Calculated properties

r2SCAN+rVV10 gives wurtzite GaN with La on 25% of the cation sites (stress-free, one quasi-random Ga36La12N48 cell, uniform polarization reversal through the layered hexagonal structure) a mean anion–cation relative displacement of 1.277 Å and an average dynamical charge per anion along the switching path of -2.97 e.
r2SCAN+rVV10 predicts that Mg-Ta co-doped wurtzite AlN with 25% Mg and 12.5% Ta on the cation sites ((0001) film at -2% biaxial strain, one quasi-random Al30Mg12Ta6N48 cell, uniform polarization reversal through the layered hexagonal structure) has a mean anion–cation relative displacement of 1.247 Å and an average dynamical charge per anion along the switching path of -2.95 e.
r2SCAN+rVV10 gives polar orthorhombic (Pca21) Hf0.5Zr0.5O2 with Pb on 6.25% of the cation sites and compensating vacancies on 3.12% of the O sites (stress-free, one quasi-random Hf15Zr15Pb2O62 cell, uniform polarization reversal with the polar and spacer layers swapping roles) a mean anion–cation relative displacement of 0.503 Å and an average dynamical charge per anion along the switching path of -1.96 e.
r2SCAN+rVV10 predicts that polar orthorhombic (Pca21) HfO2 with Sm on 12.5% of the cation sites and compensating vacancies on 3.12% of the O sites (stress-free, one quasi-random Hf28Sm4O62 cell, uniform polarization reversal with the polar and spacer layers swapping roles) has a mean anion–cation relative displacement of 0.474 Å and an average dynamical charge per anion along the switching path of -1.96 e.
r2SCAN+rVV10 gives polar orthorhombic (Pca21) HfO2 with Al on 6.25% of the cation sites and compensating vacancies on 1.56% of the O sites ((001) film at +1% biaxial strain, one quasi-random Hf30Al2O63 cell, uniform polarization reversal with oxygen crossing the cation planes, through Pbcm) a mean anion–cation relative displacement of 0.762 Å and an average dynamical charge per anion along the switching path of -2.05 e.
r2SCAN+rVV10 gives polar orthorhombic (Pca21) ZrO2 with Co on 6.25% of the cation sites and compensating vacancies on 3.12% of the O sites (stress-free, one quasi-random Zr30Co2O62 cell, uniform polarization reversal with oxygen crossing the cation planes, through Pbcm) a mean anion–cation relative displacement of 0.717 Å and an average dynamical charge per anion along the switching path of -1.97 e.
r2SCAN+rVV10 gives cation–anion codoped Pca2₁ Hf0.5Zr0.5O2 (V on 6.25% of cation sites, N on 3.12% of anion sites) (stress-free, one quasi-random Hf15Zr15V2O62N2 cell, uniform polarization reversal with the polar and spacer layers swapping roles) a mean anion–cation relative displacement of 0.503 Å and an average dynamical charge per anion along the switching path of -1.95 e.
r2SCAN+rVV10 gives silicon-doped HfO2 in the polar Pca2_1 phase, Si on 6.25% of cation sites ((111) film at +1% biaxial strain, one quasi-random Hf30Si2O64 cell, uniform polarization reversal with the polar and spacer layers swapping roles) a mean anion–cation relative displacement of 0.411 Å and an average dynamical charge per anion along the switching path of -1.89 e.
r2SCAN+rVV10 gives polar orthorhombic (Pca21) HfO2 with Y on 12.5% of the cation sites and F on 6.25% of the anion sites (stress-free, one quasi-random Hf28Y4O60F4 cell, uniform polarization reversal with oxygen crossing the cation planes, through Pbcm) a mean anion–cation relative displacement of 0.713 Å and an average dynamical charge per anion along the switching path of -1.89 e.
r2SCAN+rVV10 predicts that polar orthorhombic (Pca21) ZrO2 with Ca on 3.12% of the cation sites and compensating vacancies on 1.56% of the O sites ((001) film at +2% biaxial strain, one quasi-random Zr31CaO63 cell, uniform polarization reversal with the polar and spacer layers swapping roles) has a mean anion–cation relative displacement of 0.492 Å and an average dynamical charge per anion along the switching path of -1.89 e.
r2SCAN+rVV10 predicts that polar orthorhombic (Pca21) ZrO2 with 12.5% Ce on the cation sites, the dopants filling adjacent cation planes in turn, normal to the a axis (stress-free, Zr28Ce4O64 cell, uniform polarization reversal with oxygen crossing the cation planes, through Pbcm) has a mean anion–cation relative displacement of 0.723 Å and an average dynamical charge per anion along the switching path of -2.04 e.
r2SCAN+rVV10 predicts that Pca21-phase Hf0.5Zr0.5O2 doped with 3.12% Al and 3.12% Y (cation-site basis) and containing 1.56% compensating O vacancies (O-site basis) (stress-free, one quasi-random Hf15Zr15AlYO63 cell, uniform polarization reversal with the polar and spacer layers swapping roles) has a mean anion–cation relative displacement of 0.511 Å and an average dynamical charge per anion along the switching path of -1.95 e.
r2SCAN+rVV10 predicts that Pca21-phase Hf0.5Zr0.5O2 doped with 3.12% Y and 3.12% Ga (cation-site basis) and containing 1.56% compensating O vacancies (O-site basis) (stress-free, one quasi-random Hf15Zr15YGaO63 cell, uniform polarization reversal with the polar and spacer layers swapping roles) has a mean anion–cation relative displacement of 0.522 Å and an average dynamical charge per anion along the switching path of -1.96 e.
r2SCAN+rVV10 predicts that Ca-Zr co-doped wurtzite GaN with 4.17% Ca and 4.17% Zr on the cation sites (stress-free, one quasi-random Ga44Ca2Zr2N48 cell, uniform polarization reversal through the layered hexagonal structure) has a mean anion–cation relative displacement of 1.262 Å and an average dynamical charge per anion along the switching path of -2.98 e.
r2SCAN+rVV10 predicts that cation–anion codoped Pca2₁ HfO2 (Ta on 12.5% of cation sites, N on 6.25% of anion sites) (stress-free, one quasi-random Hf28Ta4O60N4 cell, uniform polarization reversal through the tetragonal structure) (remark: the tetragonal structure is distorted) has a mean anion–cation relative displacement of 0.572 Å and an average dynamical charge per anion along the switching path of -1.96 e.
r2SCAN+rVV10 predicts that polar orthorhombic (Pca21) Hf0.5Zr0.5O2 with Gd on 6.25% of the cation sites and compensating vacancies on 1.56% of the O sites ((111) film at +1% biaxial strain, one quasi-random Hf15Zr15Gd2O63 cell, uniform polarization reversal with oxygen crossing the cation planes, through Pbcm) has a mean anion–cation relative displacement of 0.725 Å and an average dynamical charge per anion along the switching path of -2.02 e.
r2SCAN+rVV10 predicts that Pca21-phase Hf0.5Zr0.5O2 doped with 6.25% Gd and 3.12% Ge (cation-site basis) and containing 1.56% compensating O vacancies (O-site basis) (stress-free, one quasi-random Zr15Hf14Gd2GeO63 cell, uniform polarization reversal with the polar and spacer layers swapping roles) has a mean anion–cation relative displacement of 0.502 Å and an average dynamical charge per anion along the switching path of -1.96 e.
r2SCAN+rVV10 gives O-deficient orthorhombic Pca2_1 HfO2 with uncompensated vacancies on 3.12% of the O sites ((001) film at 0% biaxial strain, Hf32O62 cell, uniform polarization reversal with the polar and spacer layers swapping roles) a mean anion–cation relative displacement of 0.577 Å and an average dynamical charge per anion along the switching path of -2.01 e.
r2SCAN+rVV10 predicts that polar orthorhombic (Pca21) Hf0.5Zr0.5O2 with Ce on 6.25% of the cation sites ((111) film at -3% biaxial strain, one quasi-random Hf15Zr15Ce2O64 cell, uniform polarization reversal with oxygen crossing the cation planes, through Pbcm) has a mean anion–cation relative displacement of 0.662 Å and an average dynamical charge per anion along the switching path of -2.03 e.
r2SCAN+rVV10 predicts that polar orthorhombic (Pca21) Hf0.5Zr0.5O2 with Y on 6.25% of the cation sites and compensating vacancies on 1.56% of the O sites (stress-free, one quasi-random Hf15Zr15Y2O63 cell, uniform polarization reversal through the tetragonal structure) has a mean anion–cation relative displacement of 0.534 Å and an average dynamical charge per anion along the switching path of -1.96 e.
r2SCAN+rVV10 predicts that polar orthorhombic (Pca21) ZrO2 with Gd on 6.25% of the cation sites and compensating vacancies on 1.56% of the O sites ((111) film at 0% biaxial strain, one quasi-random Zr30Gd2O63 cell, uniform polarization reversal with the polar and spacer layers swapping roles) has a mean anion–cation relative displacement of 0.525 Å and an average dynamical charge per anion along the switching path of -1.99 e.
r2SCAN+rVV10 predicts that polar orthorhombic (Pca21) ZrO2 with Sr on 3.12% of the cation sites and compensating vacancies on 1.56% of the O sites ((111) film at +1% biaxial strain, one quasi-random Zr31SrO63 cell, uniform polarization reversal with oxygen crossing the cation planes, through Pbcm) has a mean anion–cation relative displacement of 0.719 Å and an average dynamical charge per anion along the switching path of -2.01 e.
r2SCAN+rVV10 gives 25% Zr-substituted polar orthorhombic HfO2 (Pca21) with layer-by-layer dopant filling of adjacent cation planes normal to b (stress-free, Hf24Zr8O64 cell, uniform polarization reversal with the polar and spacer layers swapping roles) a mean anion–cation relative displacement of 0.573 Å and an average dynamical charge per anion along the switching path of -1.95 e.
r2SCAN+rVV10 gives polar orthorhombic (Pca21) HfO2 with Gd on 6.25% of the cation sites, Ce on 3.12% of the cation sites and compensating vacancies on 1.56% of the O sites (stress-free, one quasi-random Hf29Gd2CeO63 cell, uniform polarization reversal with the polar and spacer layers swapping roles) a mean anion–cation relative displacement of 0.514 Å and an average dynamical charge per anion along the switching path of -1.94 e.
r2SCAN+rVV10 gives Pca21-phase Hf0.5Zr0.5O2 doped with 3.12% La and 3.12% Y (cation-site basis) and containing 1.56% compensating O vacancies (O-site basis) (stress-free, one quasi-random Hf15Zr15LaYO63 cell, uniform polarization reversal with the polar and spacer layers swapping roles) a mean anion–cation relative displacement of 0.527 Å and an average dynamical charge per anion along the switching path of -1.95 e.
r2SCAN+rVV10 predicts that cation-codoped polar orthorhombic ZrO2 containing Sc (6.25% of cation sites) and Ta (6.25% of cation sites) (stress-free, one quasi-random Zr28Sc2Ta2O64 cell, uniform polarization reversal with oxygen crossing the cation planes, through Pbcm) has a mean anion–cation relative displacement of 0.696 Å and an average dynamical charge per anion along the switching path of -2.02 e.
r2SCAN+rVV10 gives Zn-Hf co-doped wurtzite AlN with 16.7% Zn and 16.7% Hf on the cation sites (stress-free, one quasi-random Al32Zn8Hf8N48 cell, uniform polarization reversal through the layered hexagonal structure) a mean anion–cation relative displacement of 1.144 Å and an average dynamical charge per anion along the switching path of -2.97 e.
r2SCAN+rVV10 gives polar orthorhombic (Pca21) Hf0.75Zr0.25O2 with uncompensated vacancies on 3.12% of the O sites (stress-free, one quasi-random Hf24Zr8O62 cell, uniform polarization reversal with oxygen crossing the cation planes, through Pbcm) a mean anion–cation relative displacement of 0.695 Å and an average dynamical charge per anion along the switching path of -2.04 e.
r2SCAN+rVV10 gives polar orthorhombic (Pca21) Hf0.5Zr0.5O2 with Ca on 3.12% of the cation sites and compensating vacancies on 1.56% of the O sites ((001) film at +1% biaxial strain, one quasi-random Zr16Hf15CaO63 cell, uniform polarization reversal through the tetragonal structure) (remark: the tetragonal structure is no minimum here, so the path may pass by others) a mean anion–cation relative displacement of 0.514 Å and an average dynamical charge per anion along the switching path of -1.92 e.
r2SCAN+rVV10 predicts that Zn-Si co-doped wurtzite GaN with 8.33% Zn and 8.33% Si on the cation sites (stress-free, one quasi-random Ga40Zn4Si4N48 cell, uniform polarization reversal through the layered hexagonal structure) has a mean anion–cation relative displacement of 1.272 Å and an average dynamical charge per anion along the switching path of -2.97 e.
r2SCAN+rVV10 predicts that polar orthorhombic (Pca21) ZrO2 with Ba on 3.12% of the cation sites and compensating vacancies on 1.56% of the O sites ((111) film at 0% biaxial strain, one quasi-random Zr31BaO63 cell, uniform polarization reversal with the polar and spacer layers swapping roles) has a mean anion–cation relative displacement of 0.538 Å and an average dynamical charge per anion along the switching path of -1.97 e.
r2SCAN+rVV10 predicts that ZrO2 in the polar orthorhombic Pca2₁ phase with Sr on 6.25% of the cation sublattice, layered by filling adjacent cation planes ⊥ b in turn, and charge-compensating vacancies on 3.12% of O sites (stress-free, Zr30Sr2O62 cell, uniform polarization reversal with oxygen crossing the cation planes, through Pbcm) has a mean anion–cation relative displacement of 0.695 Å and an average dynamical charge per anion along the switching path of -2.03 e.